DFT results

first transition state in the aqueous oxidation of the Ge-Si bond of Ge(SiH3)2(OH)-SiH3 (a cluster model of SiGe) by H2O2 with HCl, 3 further explicit waters, etchant at 1 mol/L, its parts already together, multistep oxidation; at this point: Si-O forms and H transfer
functional: ωB97M-V/SMD//B3LYP-D4
WBI of the Ge–Si bond to the leaving group: 0.90
net atomic charge of the germanium centre from intrinsic atomic orbitals: 0.20 e
IAO atomic charge on the departing Si atom: 0.58 e

TS2 of HO2⁻-mediated oxidation of the Ge-Si bond in the Ge(SiH3)(OH)2-SiH3 cluster (SiGe model) in aqueous solution, 2 further explicit waters, etchant at 1 mol/L, multistep oxidation; at this point: Ge-Si breaks
functional: ωB97M-V/SMD//B3LYP-D4
WBI of the Ge–Si bond to the leaving group: 0.32
net atomic charge of the germanium centre from intrinsic atomic orbitals: 0.54 e
IAO atomic charge on the departing Si atom: 0.87 e